Computed values

Within r2SCAN+rVV10//rev-vdW-DF2, Al(C2H5)2I adsorbed on Al/Cu-terminated θ-CuAl2(101) (remark: the same calculation in rev-vdW-DF2 missed its lab check on binding energies; a bond is so stretched that an adsorbate may be little more than its pieces) is found to have an adsorption Gibbs free energy ΔG_ads(T, p) at T = 200 °C and p = 10 Pa, harmonic approximation of -0.65 eV, an adsorption Gibbs free energy ΔG_ads(T, p) at T = 300 °C and p = 10 Pa, harmonic approximation of -0.40 eV and an adsorption Gibbs free energy ΔG_ads(T, p) at T = 400 °C and p = 10 Pa, harmonic approximation of -0.14 eV.